amorphous In-Ga-Zn oxide (In:Ga:Zn = 2:3:1), In atom (bonded to 6 O at 2.16 to 2.28 Å), defect-free, quenched sample 3 by HSE06 on r2SCAN geometries (remark: such values missed their lab check, which had only other elements; a learned potential made the glass; the sign means little, as η is near 1) -> quadrupole coupling C_Q of ¹¹⁵In 163 MHz
amorphous mixed oxide of indium, gallium and zinc in the atomic proportions 3:1:1, In atom (with a share of the trapped electrons; neighbours O at 2.17, 2.28, 2.36, 2.36 and 2.37 Å; nearest metal In at 2.85 Å; 2.47 Å from the defect) at interstitial H (charge -1; as a hydroxyl; nearest metals Zn at 2.3 Å, In at 2.5 Å, Zn at 2.5 Å, In at 2.7 Å and In at 3.0 Å) by LAK on r2SCAN geometries (remark: such values missed their lab check, which had only other elements; a learned potential made the glass; metals trap two of the electrons, and in HSE06 such forms are almost never as stable as charge +1) -> quadrupole coupling C_Q of ¹¹⁵In -194 MHz, field-gradient asymmetry η 0.57
a-InGaO (In:Ga = 3:1), In atom (bonded to 6 O at 2.10 to 2.25 Å), sample 5, generated by quenching, no defect introduced by r2SCAN (remark: such values missed their lab check, which had only other elements; a learned potential made the glass) -> quadrupole coupling C_Q of ¹¹⁵In 113 MHz, field-gradient asymmetry η 0.52
amorphous In-Ga oxide (In:Ga = 2:1), In atom (bonded to 5 O; 3.91 Å from the defect) at interstitial H (charge -1; as H on metal; nearest metals In at 1.8 Å, In at 2.0 Å, Ga at 2.4 Å, Ga at 3.3 Å and Ga at 3.6 Å) by LAK on r2SCAN geometries (remark: such values missed their lab check, which had only other elements; a learned potential made the glass; usually not the lowest form at this charge; the sign means little, as η is near 1) -> quadrupole coupling C_Q of ¹¹⁵In 264 MHz